DFT results

Compound	Method	Interface energy [J m-2]
Sb/Ga₂AsP(110) Schottky junction	r²SCAN	0.62
VSi₂/3C-SiC(110) Schottky junction	r²SCAN	2.65